DFT results

- Mo3Cu (Pm-3n), on the lattice of Mo3Al: PBEsol λ_ep 0.665, electronic mean free path ℓ at 300 K 2.959 nm
- LiCu3 (Pmm2), on the lattice of PdCu3: r²SCAN λ_ep 0.277, electronic mean free path ℓ at 300 K 16.86 nm
- AlTa (P21/m): r²SCAN λ_ep 0.466, electronic mean free path ℓ at 300 K 6.711 nm
- Ti2PtSi2 (Immm): r²SCAN λ_ep 0.396, electronic mean free path ℓ at 300 K 4.610 nm
- SnAuZr6 (Pm-3): r²SCAN λ_ep 0.199, electronic mean free path ℓ at 300 K 7.897 nm
- AlMgZr2 (Pmmm), constrained to the Zr2ZnAl lattice: r²SCAN λ_ep 0.530, electronic mean free path ℓ at 300 K 4.316 nm
- ordered W0.375Mo0.625 (C2): r²SCAN λ_ep 0.345, electronic mean free path ℓ at 300 K 14.77 nm
- WNb (Cmm2): PBEsol λ_ep 0.314, electronic mean free path ℓ at 300 K 12.28 nm
- Al2GaCu (Cmcm): r²SCAN λ_ep 0.855, electronic mean free path ℓ at 300 K 6.881 nm
- Ni4HfMg (F-43m): r²SCAN λ_ep 0.305, electronic mean free path ℓ at 300 K 5.886 nm
- SnAlV6 (Amm2): PBEsol (remark: doubtful) λ_ep 0.531, electronic mean free path ℓ at 300 K 1.584 nm
- Zn2BaGe2 (Fmmm): r²SCAN λ_ep 0.366, electronic mean free path ℓ at 300 K 9.400 nm